Simulation summary

rutile TiO2 (P42/mnm) by PBEsol → lattice constant a 4.594 Å, cell parameter along the c axis 2.940 Å, calculated density 4.274 g/cm^3, ⟨dNN⟩ 1.943 Å, minimum first-shell distance around Ti 1.943 Å, maximum distance from Ti to its first-shell neighbors 1.978 Å; vs experiment: a = 4.584, c = 2.953 Å (rutile), density 4.2 g/cm³ (rutile, specific gravity)